DFT-HSE06 predicts that the Σ = 3 (331)/(5 5 11) asymmetrical tilt boundary about [1-10] in silicon with the diamond cubic structure (remark: from thin grains and few k-points, so it can be tenths of an eV off; the two grains' band edges are offset, which narrows the gap) has a calculated band-gap energy of 0.00 eV.

r²SCAN+rVV10 gives a short-circuited thin-film capacitor of (001)-oriented P4mm PbTiO3 contacted by the RuO2 planes of two SrRuO3(001) electrodes (21 cation planes thick, ending in PbO, cubic perovskite SrRuO3 strained to fit the film, abrupt single-domain model, planes counted from the interface that the polarization points away from) (remark: not checked against measurements) a DOS at the Fermi level in cation layer 19 of 0.0031 per eV per cation, a DOS at the Fermi level in cation layer 20 of 0.031 per eV per cation and a DOS at the Fermi level in cation layer 21 of 0.11 per eV per cation.

PBE0-D3(BJ)//ωB97X-D3(BJ) predicts that the YCl3⁻ + H2O⁺ ion-pair channel of gas-phase YCl3(OH2) under electron impact (remark: not checked against measurements) has a thermochemical threshold at 0 K of 12.01 eV.

DFT-r2SCAN gives substitutional N on the O site in amorphous In-Ga-O (In:Ga = 1:2) (charge 0, with N bonded to Ga at 1.92 Å, Ga at 1.94 Å, Ga at 2.01 Å) (remark: a learned potential made the glass) a net Bader charge of that nitrogen atom of -1.16 e.

RPBE on rescaled r²SCAN geometries predicts that MoP (P-6m2) (remark: not checked against measurements) has a ballistic conductance per cross-sectional area of the bulk crystal for [0001] transport at 300 K of 0.737 ×10¹⁵ S/m².

DFT-r2SCAN predicts that bcc W(100) with one adsorbed C atom per cell (161 Å² surface cell) (remark: not checked against measurements; the bare face reconstructs in this cell) has a k∥-conserving fraction of electron reflection of 0.66 and an electron band-switching probability on reflection of 0.37.

transition-state theory on r²SCAN+rVV10 gives the reaction [C6H13S]* + Ru(tmm)(CO)3 → [C6H13S]Ru(tmm)(CO)2* + CO (Ru(tmm)(CO)3 = tricarbonyl(trimethylenemethane)ruthenium) at a full inhibitor layer of hexanethiol (bound by HexSH → C6H13S* + ½ H2; 6.1 per nm²) on clean Cu(111) surface (1.48 nm² cell, gas at 10 Pa) (remark: not checked against measurements; a structure isn't fully relaxed; from a constrained structure, not a true saddle; its electronic state is in doubt; with estimated vibrations) a log10 of the forward prefactor in s⁻¹ at 250 °C, with the adsorbed state as the initial state of 13.0 and a log10 of the surface reaction rate constant relative to the adsorbed state, k in s⁻¹, T = 250 °C of -76.0.

ωB97X-D3(BJ) predicts that gaseous Ba(OH)⁻ (singlet, anion of: hydroxobarium) has a harmonic vibrational wavenumber (mode 1 of 4, in increasing order) of 307 cm^-1, a harmonic vibrational wavenumber (mode 2 of 4, in increasing order) of 316 cm^-1, a harmonic vibrational wavenumber (mode 3 of 4, in increasing order) of 447 cm^-1 and a harmonic vibrational wavenumber (mode 4 of 4, in increasing order) of 3962 cm^-1.

DFT-r2SCAN predicts that an In atom (neighbours O at 2.11, 2.11, 2.12, 2.19 and 2.25 Å; nearest metal In at 3.14 Å; 2.17 Å from the defect) at an O vacancy (charge +1; the missing O was bonded to 3 In; nearest metals In at 1.7 Å, In at 2.2 Å, In at 2.3 Å, Ga at 3.1 Å and Zn at 3.4 Å) in amorphous In-Ga-Zn oxide (In:Ga:Zn = 2:3:1) (remark: not checked against measurements; a learned potential made the glass; this method's Ga and In couplings were 30 to 70% too small in two measured radicals; the isotropic part lacks core polarization; this form is never the stable one in HSE06) has a Fermi contact term for ¹¹⁵In of 357 MHz, a weakest principal hyperfine coupling to the indium-115 nucleus of 340 MHz, a principal ¹¹⁵In hyperfine coupling constant of intermediate magnitude of 343 MHz and a ¹¹⁵In A-tensor principal value (largest by absolute value) of 387 MHz.

ωB97M-V//r²SCAN+rVV10 gives SiMe2(NMe2)2 adsorbed on Si0.5Ge0.5(100), with OH on each dimer's Si and H on its Ge, on alternate sides of the row (coverage 0.82 per nm², intact) (remark: not checked against measurements; one random arrangement of the alloy) an E_ads (negative for stable adsorption) of -0.88 eV.

DFT (LDA) predicts that Be-substituted rocksalt MgO (2 Be_Mg per 16-f.u. cell) (one quasi-random cell, (001) film at 0% biaxial strain, space group Cm, pseudocubic axes a ≤ b) (remark: not checked against measurements; includes local shifts around the defects) has an average polar displacement of Mg along a of 0.025 Å, a b component of the average Mg polar displacement of 0.010 Å, an average polar displacement of Mg along c of 0.025 Å and an ionic polarisation using formal charges of 18.8 μC cm⁻².

RPBE//rev-vdW-DF2 gives the (111) facet of NiSi, Ni/Si-terminated, with adsorbed CHC (1.16 nm² cell) (remark: not checked against measurements; the surface itself rearranges) an average formation energy per adsorbate at a coverage of 2.6 nm⁻², relative to gas-phase CH4 and H2 of 3.49 eV, an average formation energy per adsorbate at a coverage of 4.3 nm⁻², relative to gas-phase CH4 and H2 of 3.66 eV, an average formation energy per adsorbate at a coverage of 5.2 nm⁻², relative to gas-phase CH4 and H2 of 3.81 eV, an average formation energy per adsorbate at a coverage of 6.0 nm⁻², relative to gas-phase CH4 and H2 of 3.90 eV, an average formation energy per adsorbate at a coverage of 6.9 nm⁻², relative to gas-phase CH4 and H2 of 4.05 eV and an average formation energy per adsorbate at a coverage of 9.5 nm⁻², relative to gas-phase CH4 and H2 of 4.34 eV.

DFT-r2SCAN gives a Zn atom (bonded to 4 O; 2.91 Å from the defect) at an O vacancy holding two H (charge +2; as one H on metal and a hydroxyl; the missing O was bonded to 2 In and 2 Zn; nearest metals Zn at 2.0 Å, In at 2.1 Å, In at 2.6 Å, Zn at 3.0 Å and Zn at 3.0 Å) in a-InZnO (In:Zn = 1:2) (remark: not checked against measurements; a learned potential made the glass; without the cell's charged background, about 0.2 eV higher per unit of positive charge; with the core hole its sign may differ) an initial-state contribution to the Zn 1s binding energy shift from the average over Zn atoms in the defect-free film of 0.72 eV and a defect-induced initial-state shift in the Zn 1s binding energy of the same atom of 0.24 eV.

DFT-HSE06 gives H interstitial in amorphous InGaZnO4 (cooling rate 270 K/ps) (168-atom sample no. 4, Fermi level at the conduction band minimum, against ½H2) (remark: a learned potential made the glass; not checked against measurements) a formation energy at the most stable site in charge state +1 of -1.21 eV and a formation energy E_f at the most favorable site for charge -1, with the -1 state restricted to the hydride of 0.28 eV.

transition-state theory on rev-vdW-DF2//r²SCAN+rVV10 predicts that the reaction O-H* + MoCl5 → O-MoCl4* + HCl at a full inhibitor layer of CF3C2H4SH (bound by CF3C2H4SH + OH* → C3H4SF3* + H2O; 2.7 per nm²) on OH-terminated amorphous Al2O3 (7.2 OH nm⁻²) (1.11 nm² cell, gas at 10 Pa) (remark: not checked against measurements; an unconfirmed saddle; one patch of a glass that a learned potential made; other bonds change too; the slab has a lower form; with estimated vibrations) has a common logarithm of the net per-site reaction rate in s⁻¹ at 250 °C, competition from other reactions ignored of -5.6, a common logarithm of the net per-site reaction rate in s⁻¹ at 400 °C, competition from other reactions ignored of -4.7 and a common logarithm of the net per-site reaction rate in s⁻¹ at 550 °C, competition from other reactions ignored of -4.3.

r²SCAN+rVV10 gives Al0.75Sc0.25N in the flat-layer P6_3/mmc-type hexagonal structure (planarity imposed), 16.7% of cation sites occupied by Y (clamped to the wurtzite phase's (0001) plane at 0% biaxial strain, one quasi-random Al28Sc12Y8N48 cell) an effective CN of Al of 3.4, an average bond length of Al of 1.871 Å, an effective CN of Y of 4.4, an average bond length of Y of 2.190 Å, an effective CN of Sc of 4.3 and an average bond length of Sc of 2.066 Å.